{"compound": "an O vacancy in amorphous In-Sn-Zn oxide (In:Sn:Zn = 4:1:1)", "method": "DD-PBE0", "remark": "a learned potential made the glass; not checked against measurements", "standard deviation across sites of the minimum activation energy for a single vacancy jump, in the +2 charge state [eV]": 0.35}
{"compound": "monoclinic HfO2", "system": "yttrium at the hafnium position paired with a copper interstitial defect, charge -1, spin 1/2, about C1 symmetry, nucleus: Hf with 7 O at 2.04 to 2.26 Å, 4.28 Å from the atom with the most spin", "method": "HSE06 hybrid DFT", "remark": "this charge is never the stable one", "site spin magnetisation (Voronoi-cell integration) [electrons]": 0.018, "s-orbital spin population in the atom's PAW sphere [electrons]": 0.001, "site-projected net spin of p character (PAW sphere) [electrons]": 0.001, "integrated d spin density inside the atomic PAW sphere [electrons]": 0.017}
{"compound": "pre-abstraction complex for Hf(CH3O)4 + NH2 → Hf(CH3O)3(HCHO) + NH3 (gas phase)", "system": "total electron spin 1/2", "method": "PBE0-D3(BJ)//ωB97X-D3(BJ)", "remark": "not checked against measurements", "enthalpy change from the free reactants at 298 K [kJ/mol]": -41.6}
{"compound": "TaB2", "space_group": "P6/mmm, #191", "system": "vacancy-assisted vanadium migration, replacing tantalum, with a tantalum-site vacancy as its partner", "method": "optB86b-vdW on r2SCAN geometries", "remark": "not checked against measurements", "impurity–vacancy binding energy (positive if attractive) [eV]": -0.03}
{"compound": "amorphous In-Ga-Zn oxide (In:Ga:Zn = 2:3:1)", "system": "O atom (bonded to 2 In and 1 Ga at 1.83 to 2.19 Å), defect-free, quenched sample 6", "method": "LAK on r2SCAN geometries", "remark": "such values missed their lab check; a learned potential made the glass", "NQCC C_Q for ¹⁷O [MHz]": 5.08}
{"compound": "the aqueous oxidation of the Si-Ge bond of Si(OH)F2-GeH3 (a cluster model of SiGe) by peracetic acid", "system": "3 further explicit waters, etchant at 1 mol/L, multistep oxidation", "method": "ωB97M-V/C-PCM//B3LYP-D4", "remark": "this method missed its lab check; ωB97M-V's barriers for Ge and SiGe are far above those from measured etch rates", "activation free energy at 25 °C (largest rise from the reactants or any earlier minimum) [kJ/mol]": 70.9, "log10 of the pseudo-first-order Eyring rate constant per bond in s⁻¹ at 25 °C and 1 mol/L etchant": 0.4}
{"compound": "amorphous In-Ga-Zn oxide (In:Ga:Zn = 5:1:6)", "system": "O atom (bonded to 1 In and 2 Zn; to 2 In and 2 Zn without the defect; 3.75 Å from the defect) at interstitial H (charge -1; as a hydroxyl; nearest metals Zn at 2.4 Å, Zn at 2.4 Å, In at 2.6 Å, In at 2.7 Å and Ga at 3.1 Å)", "method": "r2SCAN meta-GGA", "remark": "not checked against measurements; a learned potential made the glass; it may ionize in a larger cell; metals trap two of the electrons, and in HSE06 such forms are almost never as stable as charge +1; without the cell's charged background, about 0.2 eV higher per unit of positive charge; with the core hole its sign may differ", "O 1s binding energy shift in the initial-state approximation, relative to the O mean in the pristine film [eV]": -0.09, "initial-state O 1s core-level shift (CLS) from the same atom's binding energy in the pristine structure [eV]": -0.56}
{"compound": "gas-phase dissociation MnCp(CO)2(NCMe) → MnCp(CO)2 + MeCN", "system": "NCMe: acetonitrile", "method": "PBE0-D3(BJ)//ωB97X-D3(BJ)", "remark": "not checked against measurements; the double hybrid and the other functionals disagree; a ground state's spin is unsure", "0 K bond dissociation energy [eV]": 1.08}
{"compound": "V2AlC", "space_group": "P63/mmc", "system": "Ge on Al's site", "method": "RPBE on r2SCAN geometries", "remark": "not checked against measurements", "Ge impurity formation energy, referenced to bulk Ge and bulk Al [eV]": 0.15}
{"compound": "elementary step *CH3CH(CH3)NH2 → *CH3CH(CH3)NH + *H on the Ni/Si-terminated (010) facet of NiSi in the cell setting with b < a < c", "method": "rev-vdW-DF2", "remark": "not checked against measurements", "reaction energy E_rxn, non-interacting separate adsorbates [eV]": -0.31}
{"compound": "Si cluster model Si(OH)3-SiF3 undergoing Si-Si oxidation by aqueous peroxyacetic acid", "system": "3 additional explicit water molecules, 1 M etchant, stepwise oxidation", "method": "ωB97M-V/SMD//B3LYP-D4", "remark": "this method missed its lab check", "electronic complexation energy (reactant complex minus separated reactants) [kJ/mol]": -53.5, "electronic energy change from the isolated reactants to the first TS (silicon–oxygen bond formation and hydrogen transfer) [kJ/mol]": -34.8, "electronic energy of the intact-bond intermediate relative to the reactant asymptote [kJ/mol]": -56.7, "ZPE-uncorrected electronic energy of TS2 relative to separated reactants, Si-O forming, Si-Si and O-O breaking plus H transfer [kJ/mol]": -30.8, "ΔEel(separated reactants → product complex) [kJ/mol]": -644.8}
{"compound": "Ir(111) surface with a 1/4 ML (2×2) oxygen overlayer in fcc hollow sites", "system": "C atom (bonded to 3 H and Si; one of 3 alike) of intact adsorbed SiMe3(OH), 0.98 nm⁻² coverage", "method": "r2SCAN on r2SCAN+rVV10 geometries", "ground-state Bader charge of C [e]": -0.75, "QTAIM charge of C in the presence of the core hole, including the hole's charge [e]": -1.44, "ΔN_Bader of the adsorbate (core-hole state minus ground state, overestimates charge transfer)": 0.20, "difference between the highest and lowest initial-state C 1s shifts of like atoms [eV]": 0.18}